First-principles data

Within GGA-PBEsol, a Nb_Ta center (site 1 of 2) in hexagonal Ta₄InC₂P (space group No. 187) (1 in 16) is found to have a substitutional energy of -0.16 eV.

A Nb_Zr center (site 3 of 4) in tetragonal HfZr₄CN₄ (space group No. 107) (1 in 20) was studied in r²SCAN, where its substitutional energy equals 1.52 eV.

hexagonal Sc₃O (space group No. 193) was studied in mBEEF, where its mean density of states in a window of roughly ±0.4 eV centred on E_F equals 1.002 states/eV per atom.

Ta7Fe6 (space group R-3m) was studied in r²SCAN, where its mean density of states in a window of roughly ±0.4 eV centred on E_F equals 0.813 states/eV per atom, its spin polarization ratio near the Fermi energy equals 9.23 % and its maximum atom-resolved spin moment equals 2.254 Bohr magnetons.

Within HSE, Ga5Sb2AsSe3 (space group Pmm2) is found to have a Debye temperature derived from elastic moduli of 238.9 K.

Within r²SCAN+D3(BJ), trigonal Ga₅Al₃Se₄S₄ (space group No. 156) is found to have a cell parameter a of 3.661 Å and a lattice constant c of 31.84 Å.

A (101) surface slab of MgZr₂Au₃ (about 12 Å thick ({301} on the underlying tetragonal axes)) was studied in HSE, where its work function φ equals 3.90 eV.

A 2D sheet of rhombohedral Na₂ZrCl₆ (sodium zirconium chloride) (space group No. 148) (2 layers) was studied in LDA, where its CBM depth below vacuum equals 4.62 eV.

Within HSE, a (10-10) surface slab of Rb₂LiCrI₆ (about 14 Å thick (on the ordered crystal's own axes)) is found to have an ionization potential (IP) of 5.79 eV.

Ta-site vanadium (site 3 of 4) in monoclinic Ta₄NbN₅ (space group No. 8) (1 in 12) was studied in r²SCAN+SOC, where its substitutional energy equals 0.22 eV.

A neutral Va_F center in trigonal MnS₂O₆F₂ (manganese(II) fluorosulfate) (space group No. 147) (33-atom cell) was studied in PBEsol+DMFT, where its largest long-lived d-shell local moment in the paramagnetic state equals 4.793 Bohr magnetons and its largest instantaneous d-shell moment m_inst equals 4.816 Bohr magnetons.

orthorhombic Ag₂GeTe₃(110) surface (space group No. 36) (13.2 Å film) was studied in HSE, where its ionization potential (IP) equals 5.50 eV.

Within AM05, a Ge_Ni center in tetrataenite (NiFe) (25% Ge) is found to have a mean density of states in a window of roughly ±0.4 eV centred on E_F of 0.883 states/eV per atom, a spin polarization ratio near the Fermi energy of -45.80 %, a net spin magnetic moment per cell of 11.5 Bohr magnetons and a maximum atom-resolved spin moment of 2.504 Bohr magnetons.

The (110) surface of TiMoC (space group I41md) (7.5 Å film) was studied in r²SCAN, where its work function φ equals 3.49 eV.

Within r²SCAN, a neutral Y-on-Al antisite in YSc2AlC (space group P4/mmm) (30-atom cell, from the pure elements) is found to have a formation enthalpy of 3.73 eV.

cubic Ra₂PbTeO₆ (space group No. 225) was studied in HSE, where its computed electronic band gap equals 2.89 eV.